HSE06 ΔSCF predicts that an Al atom (bonded to 3 N at 1.86 Å; 2.1 Å from the defect's centre; 0.9 Å into the Al0.25Ga0.75N from the interface at the N face (000-1) of GaN) at an N vacancy (charge +1; 1.6 Å into the Al0.25Ga0.75N from the interface at the N face (000-1) of GaN) in a stack of fully strained Al$_{0.25}$Ga$_{0.75}$N on (0001) GaN (remark: atoms' shifts narrowly missed their lab check; one small model of the interface; the alloy is an ordered stand-in; the frozen core made Al's shifts 12% off in test molecules) has a change in the same atom's Al 2p binding energy on introducing the defect of 0.83 eV.

PBEsol ΔSCF on r2SCAN geometries gives an Al atom (bonded to 3 O at 1.84 to 1.87 Å; 1.6 Å from the defect's centre; 3.6 Å into the amorphous Al2O3 from the electrode's outer plane) at an O vacancy (2.2 Å into the amorphous Al2O3 from the electrode's outer plane) in a stack of TiN(001)/a-Al$_{2}$O$_{3}$/TiN(001) MIM structure (remark: atoms' shifts narrowly missed their lab check; one small model of the interface; the stack has a lower, rebuilt form; the frozen core made Al's shifts 12% off in test molecules) a change in the same atom's Al 2p binding energy on introducing the defect of -0.96 eV, a ΔE$_{B}$^initial(Al 2p) vs. the same atom without the defect of -0.07 eV and a screening part of the defect-induced Al 2p core-level shift (same atom, with vs. without the defect) of -0.89 eV.

PBEsol ΔSCF on r2SCAN geometries predicts that C on As's site next to a vacancy of As in zinc-blende AlAs (F-43m) (charge 0, atom: Al with 1 C at 1.95 Å and 2 As at 2.46 Å, 1.9 Å from the defect) (remark: such values missed their lab check, which had only other elements; one k-point can split like atoms by about 0.3 eV) has an Al 2p XPS chemical shift relative to the defect-free host of 0.45 eV.

PBEsol ΔSCF on r2SCAN geometries gives the carbon-copper pair (C$_{O}$–Cu$_{i}$) in corundum (Al$_{2}$O$_{3}$) (charge -1, atom: Al with 5 O at 1.84 to 2.30 Å and 1 C at 1.86 Å, 1.9 Å from the defect) (remark: such values missed their lab check, which had only other elements) an Al 2p XPS chemical shift relative to the defect-free host of -1.61 eV.

HSE06 ΔSCF on r2SCAN geometries gives the aluminum-silicon pair (Al$_{Si}$–Si$_{C}$) in 4H-SiC (P6$_{3}$mc) (4H polytype, charge +1, on the Si site with 4 C at 1.88 to 1.89 Å and the C site with 4 Si at 1.89 Å, atom: Al with 4 C at 1.92 to 2.25 Å and 4 Si at 2.47 to 2.57 Å, part of the defect) (remark: such values missed their lab check, which had only other elements) an Al 2p XPS chemical shift vs. Al on the Si site (q = -1) of 1.77 eV.

r2SCAN ΔSCF gives the sulfur-silicon pair (S$_{N}$–Si$_{Al}$) in w-AlN (charge 0, atom: Al with 3 N at 1.85 to 1.86 Å and 1 S at 2.24 Å, 2.2 Å from the defect) (remark: such values missed their lab check, which had only other elements) an Al 2p XPS chemical shift relative to the defect-free host of 0.20 eV, an Al 2p BE shift due to initial-state effects, relative to the perfect lattice of 0.30 eV and a final-state term of the Al 2p CLS (referenced to the defect-free bulk) of -0.10 eV.

HSE06 ΔSCF predicts that an Al atom (bonded to 5 O at 1.73 to 2.01 Å; 3.6 Å from the defect's centre; 2.1 Å into the amorphous Al2O3 from the interface) at an O vacancy with added S (charge +6; 1.1 Å into the amorphous In3GaZn2O8 from the interface) in a stack of amorphous Al2O3 on amorphous In3GaZn2O8 (remark: atoms' shifts narrowly missed their lab check; one small model of the interface; includes a wider rearrangement of the stack; an unsure alignment; atoms move off their sites; the passivant doesn't stay bonded at the defect; the frozen core made Al's shifts 12% off in test molecules) has a change in the same atom's Al 2p binding energy on introducing the defect of 1.85 eV.

PBEsol ΔSCF on r2SCAN geometries predicts that the aluminum-nitrogen pair (Al$_{Y}$–N$_{O}$) in cubic Y$_{2}$O$_{3}$ (charge -1, on the Y site with 6 O at 2.25 to 2.33 Å, atom: Al with 3 O at 1.87 to 1.94 Å and 1 N at 1.91 Å, part of the defect) (remark: such values missed their lab check, which had only other elements) has an Al 2p XPS chemical shift vs. Al on the Y site (q = 0) of -0.81 eV.

PBEsol ΔSCF on HSE06 geometries gives an Al atom (bonded to 4 O at 1.77 to 2.01 Å and 1 N at 2.01 Å; bonded to the added N; 0.1 Å into the amorphous InGa3Zn2O8 from the interface) at N on O's site with added H (charge 0; 1.0 Å into the amorphous InGa3Zn2O8 from the interface) in a stack of amorphous Al2O3 on amorphous InGa3Zn2O8 (remark: atoms' shifts narrowly missed their lab check; one small model of the interface; the frozen core made Al's shifts 12% off in test molecules; includes this model's interface dipole) an Al 2p binding energy shift relative to the average inside the defect-free amorphous Al$_{2}$O$_{3}$ of -0.12 eV, an Al 2p initial-state shift with respect to the average binding energy in the interior of the amorphous Al$_{2}$O$_{3}$ without the defect of 0.15 eV and a screening contribution to the Al 2p binding-energy shift with respect to the average inside the a-Al$_{2}$O$_{3}$ without the defect of -0.27 eV.

r2SCAN ΔSCF on HSE06 geometries gives an Al atom (bonded to 4 O at 1.73 to 1.83 Å; 2.3 Å from the defect's centre; 2.1 Å into the amorphous Al2O3 from the interface at the Ga face (0001) of GaN) at an O vacancy with added 2 H (charge +4; 1.7 Å into the amorphous Al2O3 from the interface at the Ga face (0001) of GaN) in a stack of Al$_{2}$O$_{3}$/GaN(0001) (remark: atoms' shifts narrowly missed their lab check; one small model of the interface; the glass has partly ordered; includes a wider rearrangement of the stack; the passivant doesn't stay bonded at the defect; the frozen core made Al's shifts 12% off in test molecules) an Al 2p binding energy shift relative to the average inside the defect-free amorphous Al$_{2}$O$_{3}$ of 1.80 eV.

HSE06 ΔSCF on r2SCAN geometries predicts that Al on Zr's site next to Al on Zr's site in monoclinic ZrO2 (P21/c) (charge -2, atom: Al with 5 O at 1.85 to 2.00 Å, part of the defect) (remark: such values missed their lab check, which had only other elements) has an Al 2p XPS chemical shift vs. Al on the Zr site (q = -1) of -0.26 eV.

r2SCAN ΔSCF predicts that the aluminum-hafnium pair (Al$_{In}$–Hf$_{In}$) in bixbyite In$_{2}$O$_{3}$ (charge +1, on the In site with 6 O at 2.18 Å and the In site with 6 O at 2.13 to 2.23 Å, atom: Al with 6 O at 1.97 to 2.05 Å, part of the defect) (remark: such values missed their lab check, which had only other elements) has an Al 2p XPS chemical shift vs. Al on the In site (q = 0) of 0.35 eV, an initial-state term of ΔE$_{B}$(Al 2p) (reference: Al on the In site, defect charge 0) of 0.34 eV and a core-hole screening contribution to the Al 2p binding-energy shift with respect to substitutional Al_In with charge 0 of 0.01 eV.